Simulation summary

crystal & space group & case & method & remark & result \\
\hline
InGaZnO$_4$ (amorphous, low density, 5.24 g/cm³) & - & O atom (of a hydroxyl; neighbours Zn at 1.91 Å (which has 4 O), Zn at 2.03 Å (4 O); H at 1.005 Å; 1.0 Å from the defect) at interstitial H (charge -1; as a hydroxyl; nearest metals Zn at 2.4 Å, Zn at 2.4 Å, Ga at 2.6 Å, In at 2.9 Å and In at 3.5 Å) & LAK on r2SCAN geometries & such values missed their lab check; a learned potential made the glass; it may ionize in a larger cell; metals trap two of the electrons, and in HSE06 such forms are almost never as stable as charge +1 & oxygen-17 quadrupolar coupling C_Q 4.58 MHz; electric field gradient asymmetry parameter 0.75 \\
HfO$_2$ (hafnium oxide) & No. 29 & hydrogen at an interstitial site (H$_{i}$), overall spin moment 1 μB when the defect charge is 0, 0 μB when it is -1, metastable arrangement when it is 0 & HSE06 & one charge is never the lowest (negative U); such values missed their lab check & emission linewidth at 0 K for electron capture by the 0 charge state 0.69 eV; PL FWHM (0 K, hole capture, initial charge -1) 0.53 eV \\
methylated amorphous SiO2 (a model of SiOCH), with 2.8 Si-CH3 and 1.4 OH per nm² & - & (3-aminopropyl)triethoxysilane adsorbed, 1.45 nm² cell & transition-state theory on optB88-vdW//r2SCAN+rVV10 & not checked against measurements; one patch of a glass that a learned potential made; the slab may have a lower form & Arrhenius activation energy of molecular desorption at 250 °C 1.53 eV; log10 k$_{des}$ (k$_{des}$ in s⁻¹) for desorption of the intact molecule at 150 °C 2.7; log10 k$_{des}$ (k$_{des}$ in s⁻¹) for desorption of the intact molecule at 250 °C 6.2; log10 k$_{des}$ (k$_{des}$ in s⁻¹) for desorption of the intact molecule at 350 °C 8.5; log10 k$_{des}$ (k$_{des}$ in s⁻¹) for desorption of the intact molecule at 450 °C 10.2 \\
the reaction cyclo[C(CHCH2)CHCHCHCH]* + O* → cyclo[C(CHCH)CHCHCHCH]* + OH* on Ru(10-11) & - & - & optB88-vdW//rev-vdW-DF2 & the same calculation in rev-vdW-DF2 missed its lab check & E$_a$ relative to separately adsorbed reactants 1.43 eV \\